First-principles data

With r2SCAN with HSE06 band edges, we obtain for Hf replacing Y in cubic O3Y2 (24d site, 6 oxygen neighbours, average distance 2.28 Å, growth conditions that minimize the formation energy, with hafnium at -0.04 eV and yttrium at -0.99 eV relative to the pure elements) (remark: a lower state may be missing; not checked against measurements) a formation energy (charge +1, Fermi level at VBM) of -4.34 eV and a formation energy with the Fermi level at midgap of -1.51 eV.
Calculations on an In atom (with a share of the trapped electrons; neighbours O at 2.03, 2.14, 2.29 and 2.37 Å; nearest metal In at 2.76 Å; 2.09 Å from the defect) at an O vacancy (charge 0; the missing O was bonded to 2 In and 2 Zn; nearest metals In at 2.1 Å, In at 2.1 Å, Zn at 2.5 Å, Zn at 2.6 Å and Ga at 3.7 Å) in a-InGaZnO4 at a low density of 5.24 g/cm³ with HSE06 ΔSCF on r2SCAN geometries (remark: not checked against measurements; a learned potential made the glass; includes a lasting rearrangement of the glass) yield an In 3d core-level shift (CLS) from the mean In binding energy in the pristine film of 0.30 eV.
With PBEsol, we obtain for the step (edge ∥ [011]) on the (100) surface (Al termination) of AlNi [No. 221] (unreconstructed, one layer high, from the vicinal (3 -1 1) surface with terraces 6.1 Å wide, third lowest-energy edge termination in PBEsol at midway chemical potentials, whose least coordinated atom is Al with 4 neighbours, with 1 more Al atom per period than the crystal and its terraces would have, mean over the Ni atoms with 13 neighbours within 2.98 Å) an atomic shift from the bulk-truncated position perpendicular to the vicinal plane (positive toward the vacuum) of 0.04 angstrom, a mean bond-length relaxation (d − d_bulk)/d_bulk of 0.1 % and an occupied d-band center relative to the Fermi level of -2.38 eV.
Calculations on one Kr atom in p-OSG (SiCOH) with 2 CH3 per 3 Si (cell composition Si27C18O45H54) (saddle point at a single cell's diffusion bottleneck, whose center is 2.56 Å from the closest atom of the guest-free glass, closest contact d(Kr–H) = 2.92 Å) with r2SCAN+rVV10 (remark: the glass is a bond-switching model) yield a net atomic charge on Kr (Bader) of 0.01 e, a maximum displacement d_max of any glass atom of 0.37 angstrom and a strain energy of the glass network of 0.05 eV.